Within SevenNet-l3i5 (machine-learned potential), Ta2MoCN2 in Amm2 is found to have a polycrystalline shear modulus in the Voigt-Reuss-Hill approximation of 73.51 GPa, an isotropic Young's modulus in the Voigt–Reuss–Hill (VRH) scheme of 205.3 GPa, a Poisson's ratio ν<sub>H</sub> in the Hill approximation of 0.397, a polycrystalline longitudinal elastic wave velocity v<sub>l</sub> of 5.984 km/s, a transverse elastic wave velocity in the polycrystal of 2.477 km/s and an elastic Debye temperature θ<sub>D</sub> of 369.7 K.

The (010) surface of Pt2GeSi in Pmc21 (12.1 Å film) was studied in PET-OMAD-S (machine-learned potential), where its surface formation energy equals 1.87 J/m^2.